First-principles data

A C-for-N substitution (C_N) (next to 2 Nb and 4 Zr) in tetragonal Zr₂TiNb₂N₅ (space group #107) (1 of 25 replaced) was studied in DFT (PBEsol), where its ΔE_sub equals 1.66 eV.
A Ge-for-Si substitution (Ge_Si) in half-Heusler LiAlSi (1 of 16 replaced) was studied in r2SCAN+SOC, where its ΔE_sub equals -0.32 eV.